DFT results

| formula | space group | system | functional | remark | result |
|---|---|---|---|---|---|
| triclinic Cu<sub>2</sub>Al<sub>5</sub> | P-1 | - | EAM (force field) | doubtful | average volume per atom 13.8 Å³/atom |
| FeSe | P63/mmc | - | DFT-r2SCAN | - | electronic density of states near the Fermi level (within about 0.4 eV) 0.909 states/eV per atom; spin polarization near E<sub>F</sub> -42.71 %; largest on-site spin moment 2.550 μ_B |
| monoclinic magnesium titanate (MgTiO<sub>3</sub>) | C2/m | neutral missing O atom (5-fold site), relative to the pure elements, supercell of 30 atoms | BLYP | doubtful: it includes the strain energy of another functional's geometry | energy of formation 6.24 eV |
| KBBF (KBe<sub>2</sub>BO<sub>3</sub>F<sub>2</sub>) | R32 | Ge on the B site, 1 out of 4 | DFT-PBE | doubtful | largest on-site spin moment 0.323 μ_B |
| GaAlP2 | I-42d | (110) surface, 5.8 Å film | HSE06@PBE | - | electron affinity 4.89 eV |
| tetragonal ordered Hf<sub>0.75</sub>Zr<sub>0.25</sub>O<sub>2</sub> | P-42m | neutral missing Zr atom, relative to the pure elements, supercell of 48 atoms | r2SCAN+rVV10 | - | energy of formation 15.09 eV |
| YScN2 | C2/m | (010) surface, 8.3 Å film | DFT-PBEsol | - | calculated energy band gap 0.28 eV |
| B2 TiRu(110) | - | d<sub>slab</sub> = 6.5 Å | DFT-PBE | - | work function φ 4.56 eV |
| Pt3NiSi4 | Pm | - | DFT-PBEsol | - | electronic density of states near the Fermi level (within about 0.4 eV) 0.265 states/eV per atom |
| rhombohedral CaPbS<sub>2</sub>(11-20) | R-3m | d<sub>slab</sub> = 6.1 Å | DFT-PBEsol | - | electron affinity 3.57 eV |
| trigonal TiWC(11-20) | P3m1 | d<sub>slab</sub> = 4.5 Å | DFT-PBEsol | - | electronic density of states near the Fermi level (within about 0.2 eV) 0.773 states/eV per atom |
| rhombohedral Mg<sub>5</sub>Zn<sub>2</sub>O<sub>7</sub> | R-3m | Li on the Mg site (site 2 of 3), 6.67% Li doping | DFT-PBEsol | - | cell length a 2.988 Å; lattice constant c 51.16 Å; average distance from the dopant site to its 6 nearest neighbors 2.161 Å; relative change in volume per atom -0.342 % |